Simulation summary

Compound; Method; Remark; Shortest distance to an Zn atom at the most stable adsorption site [Å]; Vertical distance above the outermost atom of the clean surface, at the minimum-energy site [Å]; Bader partial charge at the energetically preferred site [e]; Size of the adatom's Hirshfeld spin moment at its lowest-energy binding site [μB]
a single Co adatom on one layer of pseudomorphic Zn on Cu(100); r2SCAN+rVV10; "the adatom is metastable, as it's lower once it enters or rearranges the surface; the adatom is partly embedded, or the surface buckles under it; the added element's arrangement is assumed"; 2.43; 1.58; 0.01; 2.07